DFT results

the sulfur-decorated oxygen vacancy close to the a-Al₂O₃/bixbyite-In₂O₃(001) interface (0.1 Å from interface 1 on the amorphous Al₂O₃ side) was studied in DFT-HSE06 (remark: one site in one model; a metastable level; this method missed its lab check), where its +2/+1 transition level above the VBM of bixbyite In₂O₃ equals 2.38 eV and its +1/0 transition level above the VBM of bixbyite In₂O₃ equals 1.36 eV.